Simulation summary

r2SCAN meta-GGA run on C substituting for Si at the coincidence interface of Si-terminated NiSi2(111) with O-terminated α-quartz SiO2(0001), one solute atom per 0.88 nm², matched at 7:4 surface cells, rotated by 19.1°, SiO2 strained by 2.4% and 2.4% (remark: not checked against measurements; an idealized interface, with no sites tried inside the SiO2; the partner has distorted; may depend strongly on the coverage; the conductor would break within itself first; the bare oxygen-rich face may have a lower form) finished: free-surface segregation energy from its most stable form, off the lattice sites beside an empty Si site, in bulk NiSi2 (negative if bound) (solute on the NiSi2 fracture surface) = -2.68 eV